## Cu3GeO4 in Pmn21, (010) surface plane, slab thickness = 10.9 Å
DFT (PBEsol) results
γ_surf: 0.35 J m-2

## HfNbPd in P4/nmm, (100) surface plane, slab thickness = 8.5 Å
DFT-LDA results
remark: doubtful: it includes the strain energy of another functional's geometry
γ_surf: 2.45 J m-2

## La2PtSi2 in C2/m, (010) surface plane, slab thickness = 4.3 Å
r2SCAN meta-GGA results
remark: doubtful: it includes the strain energy of another functional's geometry
γ_surf: 1.24 J m-2

## ordered Sr0.5Ca0.5AuGa in P-3m1, (11-20) surface plane, slab thickness = 9.1 Å
DFT (PBEsol) results
γ_surf: 0.96 J m-2

## Ag4Cu in P4/nmm, (110) surface plane, slab thickness = 8.1 Å
DFT (PBEsol) results
γ_surf: 1.17 J m-2

## CuAsTe3 in Cmc21, (100) surface plane, slab thickness = 8.5 Å
optPBE-vdW results
remark: doubtful: it includes the strain energy of another functional's geometry
γ_surf: 0.26 J m-2

## Sc5SbSe5 in C2/m, (100) surface, 17.3 Å film
r2SCAN meta-GGA results
γ_surf: 1.29 J m-2

## Sc2CuSe in Cmcm, (110) surface plane, slab thickness = 10.8 Å
r²SCAN+SOC results
remark: doubtful: it includes the strain energy of another functional's geometry
γ_surf: 1.36 J m-2